At the DFT (PBE) level, Mo₂Ru₃ (space group #166) (+2% biaxial strain in the (10-10) plane, other dimensions held) shows an avg. NN distance rNN of 2.760 Å, a minimum first-shell distance around Ru of 2.760 Å and a maximum distance from Ru to its first-shell neighbors of 2.812 Å.